Computed values

Q: What does r2SCAN on r2SCAN+rVV10 geometries give for a surface Ru atom (bonded to 2 H and 9 Ru, and to O of the adsorbate; level with the adsorbate-free surface's top heavy atom; one of 3 alike) beside reacted CF3COOH (turned into C2H2F3O2 (with H from the slab, on Ru)) on 1 ML H(fcc)/Ru(0001) (coverage 0.99 × 10¹⁴ cm⁻²) (remark: other products may be lower)?
A: The ground-state q_Bader(Ru) is 0.29 e and the Ru Bader charge (core-hole state, incl. hole charge) is -0.03 e.